With DFT (r2SCAN), we obtain for AlIn4Sc5 [P4/mmm, tetragonal] an avg. Bader charge (Sc) of 1.25 e, an avg. Bader charge (In) of -1.23 e and an avg. Bader charge (Al) of -1.37 e.

Calculations on NiCaLi2F6 [R3, rhombohedral] with r2SCAN+U yield a ΔE_hull of 56 meV per atom and a ρ of 3.38 g cm⁻³.

With r2SCAN with spin–orbit coupling, we obtain for Li3CuI4 [I-42m] a valence-band split-off energy of 0.23 eV, a spin-orbit-induced spin splitting in the valence band of 0.00 meV and a conduction-band spin splitting Δc of 0.00 meV.

With DFT (r2SCAN), we obtain for Y3NiGa3Ge2 [P-62m] a Ga 4p orbital occupancy per atom of 2.2, a Ga 4p-band center vs. EF (occupied states) of -3.61 eV, a Ge 4s orbital occupancy per atom of 1.3, a Ge 4s-band center vs. EF (occupied states) of -8.99 eV, a Ge 4p orbital occupancy per atom of 2.9 and a Ge 4p-band center vs. EF (occupied states) of -2.98 eV.

Calculations on Sn2La5O12 [C2/m, monoclinic] with DFT (r2SCAN) yield a stiffness coefficient c11 of 210 GPa, a stiffness coefficient c12 of 100 GPa, a stiffness coefficient c13 of 96.2 GPa, a stiffness coefficient c22 of 228 GPa, a stiffness coefficient c23 of 86.4 GPa and a stiffness coefficient c33 of 194 GPa.

With r2SCAN+rVV10, we obtain for NpO5C [Imm2, orthorhombic] a volume per atom of 13.2 Å³/atom.

With DFT (r2SCAN), we obtain for Pt2Ir3V3 [Immm, orthorhombic] a D(EF) with spin-orbit interaction of 0.68 per eV per atom and an atomization energy per atom with SOC of 5.93 eV/atom.

Calculations on Nb3Sc11O24 [P1, triclinic] with DFT (r2SCAN) yield a band gap pressure coefficient of -2.0 meV/GPa, a theoretical V(dE_g/dV) of 0.36 eV, a theoretical volume deformation potential of the minimum direct band gap of 0.45 eV and a bulk modulus (K) of 182 GPa.

Calculations on AlAu6Ag [P4/mmm, tetragonal] with DFT (r2SCAN) yield a real relative permittivity (n² − k²) at 633 nm of -10 and an Im(ε) at 633 nm of 6.9.

With r2SCAN+rVV10, we obtain for Rb2CuVS4 [Fddd] a bulk/shear modulus ratio of 2.16, a longitudinal sound velocity vL of 3.48 km s⁻¹, a transverse wave speed cT of 1.86 km s⁻¹, a vm of 2.08 km s⁻¹, a Debye temperature θD of 209 K and a glass limit of κ_lat of 0.46 W/mK.

With DFT (r2SCAN), we obtain for PbAgCsF6 [P312, trigonal] a Cs 5p orbital occupancy per atom of 6.0, a centroid of the occupied Cs 5p PDOS (E_VBM = 0) of -6.22 eV, an Ag 4d orbital occupancy per atom of 10, a centroid of the occupied Ag 4d PDOS (E_VBM = 0) of -0.50 eV, a Pb 6s orbital occupancy per atom of 0.8 and a centroid of the occupied Pb 6s PDOS (E_VBM = 0) of -8.07 eV.

With r2SCAN+rVV10, we obtain for C12H8ClN3OS [P-1, triclinic] a N 2p orbital occupancy per atom of 3.1, a centroid of the occupied N 2p PDOS (E_VBM = 0) of -5.71 eV, a S 3p orbital occupancy per atom of 4.4, a centroid of the occupied S 3p PDOS (E_VBM = 0) of -1.63 eV, a Cl 3p orbital occupancy per atom of 5.1 and a centroid of the occupied Cl 3p PDOS (E_VBM = 0) of -3.78 eV.